First-principles data

According to r2SCAN + SOC, hole carriers in full-Heusler Ba₂AuSb (remark: The undoped crystal's own electrons and holes change the coefficient by 10 μV/K or more up to 10¹⁹ per cm³ at 900 K, and the second set's often at heavier doping and lower temperature too. Those values hang on the gap, and on giving electrons and holes the same relaxation time. r2SCAN usually makes a gap too narrow. HSE06 gives these bands a gap of 0.90 eV) has a Seebeck coefficient (1e+18 cm⁻³ doping, 600 K) of 634 μV K⁻¹, a Seebeck coefficient (1e+19 cm⁻³ doping, 600 K) of 440 μV K⁻¹, a Seebeck coefficient (1e+20 cm⁻³ doping, 600 K) of 252 μV K⁻¹ and a Seebeck coefficient (1e+21 cm⁻³ doping, 600 K) of 108 μV K⁻¹.
According to r2SCAN+rVV10, ZrTe3 in P21/m has an average phonon frequency of the Zr atoms of 161 cm⁻¹ and an average phonon frequency of the Te atoms of 102 cm⁻¹.
At the r2SCAN level, Zr₃Al₄C₆ in R3̄m shows a critical temperature T_c (Coulomb pseudopotential μ* = 0.10) of 0.00 K and a critical temperature T_c (Coulomb pseudopotential μ* = 0.16) of 0.00 K.
According to r2SCAN, Hg2GeSiP4 in I-4 (remark: signs depend on the cell's orientation) has a linear EO (Pockels) coefficient r63 of -5.40 pm/V, a linear EO (Pockels) coefficient r41 of -4.57 pm/V, a linear EO (Pockels) coefficient r51 of 0.37 pm/V and a linear EO (Pockels) coefficient r13 of 0.26 pm/V.